compound & space group & measured & theory & result \\
\hline
Ag2ZnSnS4 & I-4 & density 4.822 g/cm³ (pirquitasite, X-ray density, natural mineral) & r²SCAN & crystallographic density D$_{x}$ 4.77 g/cm3; energy relative to competing phases -12 meV atom⁻¹; E$_{coh}$ per atom 3.28 eV atom⁻¹ \\
tetragonal Al$_{2}$CuLiSe$_{4}$ & I$\bar{4}$, tetragonal & - & r²SCAN & r2SCAN high-frequency relative permittivity 5.66 \\